Computed values

Within r²SCAN+rVV10, monoclinic (P21/c) ZrO2 with Si on 6.25% of cation sites, the dopants filling adjacent cation planes in turn, normal to the polar phase's b axis (stress-free, Zr30Si2O64 cell) (remark: the monoclinic phase is strongly distorted) is found to have a mean static permittivity (at fixed strain) of 19.0, a lowest principal static permittivity (at fixed strain) of 16.0, a middle principal static permittivity (at fixed strain) of 19.4 and a highest principal static permittivity (at fixed strain) of 21.6. Within HSE06 on r²SCAN geometries, an In atom (bonded to 6 O; 3.70 Å from the defect) at interstitial H (charge -1; as H on metal; nearest metals In at 1.9 Å, In at 2.1 Å, In at 2.9 Å, In at 3.2 Å and In at 3.7 Å) in amorphous In-Ga-Zn oxide (In:Ga:Zn = 3:1:1) (remark: such values missed their lab check, which had only other elements; a learned potential made the glass; usually not the lowest form at this charge; includes a lasting rearrangement of the glass; the sign means little, as η is near 1) is found to have a quadrupole coupling C_Q of ¹¹⁵In of -143 MHz. Within HSE06, Nb on Mo's site beside a vacancy of Te in free-standing monolayer 2H-MoTe2 (remark: the spin is unsure; such sites, shapes and spins missed their lab check) is found to have a net spin moment (charge +1) of 2 μB. The reaction Al(CH3)3(g) → Al(CH3)2* + CH3* (dissociative adsorption; Al(CH3)2 goes to the As atom and CH3 to the In atom) at two bonded surface atoms (bare In and bare As) on clean InAs(110) (1.57 nm² cell) was studied in transition-state theory on ωB97M-V//r²SCAN+rVV10 (remark: r2SCAN+rVV10 missed its lab check on barriers), where its log10 of the rate of crossing the barrier in s⁻¹ (from the gas at 1 Torr, per free site, 550 °C) equals 4.4, its log10 of the rate of crossing the barrier in s⁻¹ (from the gas at 1 Torr, per free site, 700 °C) equals 3.8, its log10 of the rate constant of crossing the barrier in s⁻¹ (from the adsorbed state, 400 °C) equals 9.7, its log10 of the rate constant of crossing the barrier in s⁻¹ (from the adsorbed state, 550 °C) equals 10.3 and its log10 of the rate constant of crossing the barrier in s⁻¹ (from the adsorbed state, 700 °C) equals 10.7. Within r²SCAN on r²SCAN+rVV10 geometries, a free-standing (001) slab of monoclinic (P21/c) Hf0.5Zr0.5O2 with 2 cation layers (Hf and Zr in alternate planes, in-plane lattice relaxed, with areas as cut, bare) (remark: not checked against measurements) is found to have an energy of the crystal that it was cut from relative to the bulk monoclinic (P21/c) phase of 0.3 meV per cation. The (O_i–O_i) defect complex in α-quartz SiO2 (charge -1, spin 1/2, about C1 symmetry, nucleus: Si with 4 O at 1.61 to 1.62 Å, 2.92 Å from the atom with the most spin) was studied in PBEsol on HSE06 geometries (remark: the isotropic part lacks core polarization), where its isotropic ²⁹Si hyperfine coupling a equals 1.77 MHz and its axial ²⁹Si hyperfine coupling b (A∥ = a + 2b) equals -0.54 MHz. Within LDA, sphalerite-type AlN with Sr and Zr occupying 16.7% and 16.7% of the cation sublattice, respectively (stress-free, one quasi-random Al32Sr8Zr8N48 cell) (remark: the same calculation in HSE06 missed its lab check) is found to have a theoretical band gap (counting any defect levels) of 1.66 eV. a Ge dangling bond backed by two Ge atoms and one Si atom near the interface of SiO2 on Si0.25Ge0.75(001) at its own lattice constant (0.5 Å into the Si0.25Ge0.75 from interface 2, total charge +1, reaction: Ge-H + H in a bond of the channel → bare Ge + H2) was studied in HSE06 + transition-state theory with a kT/h prefactor (remark: one path at one site in one model; this method missed its lab check), where its log10 of the zero-point-corrected reverse rate per second (at 125 °C) equals 3.2 and its log10 of the zero-point-corrected reverse rate per second (at 400 °C) equals 7.4. Within r²SCAN, Ir in Fm-3m (in shear on (001) along [100], other stresses relaxed) is found to have a shear modulus (at small strain) of 278 GPa. Within ωB97M-V//ωB97X-D3(BJ), gaseous GeMe3(OAc) (name: (acetato)trimethylgermane) (remark: not checked against measurements) is found to have a vertical ionization energy of 9.86 eV and an adiabatic ionization energy of 8.80 eV. Within r²SCAN+rVV10, Al-doped antipolar orthorhombic Pbca ZrO2 with 6.25% Al on the cation sites and 1.56% charge-compensating O vacancies on the O sites (clamped to the polar phase's (111) plane at -2% biaxial strain, in its own lowest orientation, one quasi-random Zr30Al2O63 cell) is found to have a mean Bader charge of Al of 2.59 e, a mean Bader charge of Zr of 2.68 e and a mean Bader charge of O of -1.36 e. The band of the Al-O stretch of OH bonded to two Al and Hf (mixed with the motion of the slab's own bonds; bend of OH bonded to two Al; the lower in wavenumber of 2 such; one mode per cell) at the reacting site after the step O-H* + O-HfCl3* → (O)2HfCl2* + HCl (earlier: HfCl4 binds at O-H and loses Cl as HCl) on hydroxylated α-Al2O3(0001), with 15.3 bridging OH per nm² (1.4 nm² cell) was studied in rev-vdW-DF2 (remark: such values missed their lab check in r2SCAN+rVV10; the product may have lower forms; less sure, as it couples to atoms that were held), where its harmonic wavenumber equals 595 cm-1. A Ga atom (bonded to 5 O; 2.14 Å from the defect) at an O vacancy holding one H (charge +1; as H on metal; the missing O was bonded to 3 Ga; nearest metals Ga at 1.6 Å, Ga at 2.1 Å, Ga at 2.7 Å, Ga at 2.8 Å and In at 3.3 Å) in a-InGaZnO4 model prepared by cooling at 3 K/ps was studied in r²SCAN (remark: not checked against measurements; a learned potential made the glass; includes a lasting rearrangement of the glass; without the cell's charged background, about 0.2 eV higher per unit of positive charge; with the core hole its sign may differ), where its initial-state Ga 1s binding-energy shift (relative to its element's mean in the defect-free film) equals 0.14 eV and its initial-state Ga 1s binding-energy shift (relative to the same atom without the defect) equals 0.05 eV. Within r²SCAN, the Al_Zr defect in baddeleyite (ZrO2) (charge -1) is found to have an on-site force constant of Al (softest direction) of 9.2 eV/Å², an on-site force constant of Al (intermediate direction) of 11.4 eV/Å² and an on-site force constant of Al (stiffest direction) of 16.1 eV/Å². Within r²SCAN+SOC, CaCdPb in P-62m (r2SCAN structure) is found to have a ballistic conductance per area (across the (0001) plane) of 0.110 ×10¹⁵ S/m², a ballistic conductance per area (across the (10-10) plane) of 0.141 ×10¹⁵ S/m², a ballistic conductance per area (across the (11-20) plane) of 0.139 ×10¹⁵ S/m² and a ballistic conductance per area (across the (10-11) plane) of 0.127 ×10¹⁵ S/m². Within HISS, a regular O atom near the interface of amorphous SiO2 on amorphous InGaZnO4 (4.2 Å into the amorphous InGaZnO4 from interface 1, total charge +1, reaction: O-H → H on another O, sought towards the channel's middle) (remark: one path at one site in one model; not checked against measurements) is found to have a reverse barrier of 0.44 eV.